{"compound": "GaP", "space_group": "P63/mmc", "system": "at 1.5 GPa", "method": "GFN1-xTB (tight binding)", "c44 [GPa]": 3.29, "ν (Hill average)": 0.325, "experimental value": "GaP (F-43m) at ambient pressure: Poisson's ratio 0.31 (single crystal)"}
{"compound": "PdPtNi2", "space_group": "R-3m", "method": "PBEsol", "volume per atom [Å3/atom]": 12.9}